According to r2SCAN+rVV10, a surface F atom (bonded to Ga of the adsorbate; 1.1 Å below the adsorbate-free surface's top heavy atom) beside reacted GaEt3 (split into C4H10FGa (with F from the slab, with no bond to the surface) and C2H5 (on Si)) on F/Si(100)-(2×1) (1 ML, one F per dimer atom) (surface coverage 0.85 nm⁻²) (remark: other products may be lower) has a d(F–Ga_ads) of 1.86 Å.
According to HSE06, a silicon dangling bond with back bonds to two silicon atoms and one oxygen atom near the interface of HfO2/nitrided SiO2 on (001) silicon (bottom interface Si(001)/SiO2, no. 4, 0.4 Å on the Si side) (remark: one site in one model; this method missed its lab check) has an isotropic 29Si hyperfine splitting constant of the atom bearing the most spin density, in the 0 charge state of -480.9 MHz.
According to PBE0-D3(BJ)//ωB97X-D3(BJ), the gas-phase dissociative electron attachment e⁻ + B(tBu)Cl2 → B(tBu)Cl⁻ + Cl (remark: not checked against measurements) has an E_th (thermochemical, 0 K) of 4.63 eV.
At the transition-state theory on optB88-vdW//r2SCAN+rVV10 level, Mo(CO)6 adsorbed on a full inhibitor layer of 2,2,6,6-tetramethyl-3,5-heptanedione (enol) (bound by Hthd + OH* → C11H19O2* + H2O; 1.8 per nm²), less one molecule per cell, on amorphous Al2O3 surface bearing 7.2 OH groups per nm² (in-plane cell area 1.11 nm²) (remark: not checked against measurements; one patch of a glass that a learned potential made; the slab has a lower form; with estimated vibrations) shows an Arrhenius activation energy E_a,des for desorption of the intact molecule, T = 250 °C of 0.78 eV, a decadic logarithm of the molecular desorption rate constant in s⁻¹ at 150 °C of 7.1, a decadic logarithm of the molecular desorption rate constant in s⁻¹ at 250 °C of 8.9 and a decadic logarithm of the molecular desorption rate constant in s⁻¹ at 350 °C of 10.1.
According to harmonic transition-state theory on rev-vdW-DF2, the surface step Mo(C2H5)I3* + H* → MoI3* + C2H6* on the (110) face of molybdenum (remark: this method missed its lab check on barriers; further bonds break past the saddle) has a log10 of the forward rate coefficient in s⁻¹ per surface site at 200 °C, for unit coverages of the reactants of 3.6, a log10 of the forward rate coefficient in s⁻¹ per surface site at 300 °C, for unit coverages of the reactants of 5.3 and a log10 of the forward rate coefficient in s⁻¹ per surface site at 400 °C, for unit coverages of the reactants of 6.5.
According to optB88-vdW//rev-vdW-DF2, the reaction SiCl3F* → SiCl2F* + Cl* on Si-terminated hexagonal MoSi2(10-11) (remark: not checked against measurements) has a Δ_rE for separately adsorbed species of -0.77 eV.
At the LC-ωPBE-D3(BJ)/SMD//B3LYP-D4 level, Ti–N bond cleavage in Ti(OH)3-NHTi(OH)3 (a cluster model of an oxidized titanium nitride surface) by H3PO4 in aqueous solution (plus 3 explicit H2O, etchant conc. 1 M, route beginning with attachment of the incoming group to the metal) (remark: this method missed its lab check; the change with temperature is unreliable; the metal has fewer neighbors than in many solids, so may react far more easily than its film; the metal may hold too few waters; ωB97M-V's barriers on metals are below measured ones; forms with a further bridge, which can be much lower, were left out) shows a common logarithm of the transition-state theory (TST) rate per bond per second in 1 molar etchant at 80 °C of 6.5 and a common logarithm of the transition-state theory (TST) rate per bond per second in 1 molar etchant at 160 °C of 7.7.
According to harmonic transition-state theory on rev-vdW-DF2, the dissociation of Ta(NH3)F5* into Ta(NH2)F5* and H* on N-terminated ε-TaN(10-11) (remark: this method missed its lab check on barriers; the barrier may be far too high, as the path may not begin at the reactant's lowest pose) has a log₁₀ of the forward rate constant k_f (s⁻¹) at 200 °C of -2.7, a log₁₀ of the forward rate constant k_f (s⁻¹) at 300 °C of 0.0 and a log₁₀ of the forward rate constant k_f (s⁻¹) at 400 °C of 2.0.
At the LAK on r2SCAN geometries level, an In atom (bonded to 5 O and 1 H; to 5 O without the defect; 1.91 Å from the defect) at interstitial H (charge -1; as H on metal; nearest metals Zn at 1.7 Å, In at 1.9 Å, Zn at 2.5 Å, In at 2.9 Å and Zn at 3.2 Å) in amorphous 1:1:4 indium-gallium-zinc oxide (remark: such values missed their lab check, which had only other elements; a learned potential made the glass; usually not the lowest form at this charge) shows a C_Q(¹¹⁵In) of 155 MHz.
At the rev-vdW-DF2 level, one Bi atom on suspended single-layer 1H-TaS2 with one O substituting for S on the upper side (remark: the same calculation in r2SCAN+rVV10 missed its lab check) shows a ΔE_TS for atom permeation, referenced to the gas-phase atom of 2.62 eV, a transition-state energy for passing through the sheet, relative to bulk Bi of 5.40 eV and a transition-state energy for passing through the sheet, relative to an adatom on the pristine sheet of 4.99 eV.
At the r2SCAN-D4//ωB97X-D3(BJ) level, electron-induced dipolar dissociation (DD) of an isolated RhS molecule into Rh⁺ and S⁻ (remark: not checked against measurements; an atom's spin-orbit lowering may be too small) shows an E_th (thermochemical, 0 K) of 9.38 eV.
According to RPBE ΔSCF on r2SCAN+rVV10 geometries, a C atom (in C5H15N2Si; bonded to 3 H and N; one of 4 alike) of reacted SiMe2(NMe2)2 (split into C5H15N2Si (on W) and CH3 (on W)) on pristine tungsten (110) substrate (surface coverage 0.88 nm⁻²) (remark: its lab check passed, but had no case like this; other products may be lower; the hole is probably overscreened in this small cell; a charge-transfer final state, so the main line may lie higher) has a C 1s BE (vs. E_F, one-point calibration to experiment) of 286.11 eV.